CsRbSrH4 in Cmcm
functional: PET-OMat-S (machine-learned potential)
remark: without LO-TO splitting
highest optical phonon frequency at Γ: 1237 cm-1

C8H28F10N4O2Ti2 in P21/c
functional: PBEsol+U
remark: not the ground state
total magnetic moment per atom: 0.00 μB per atom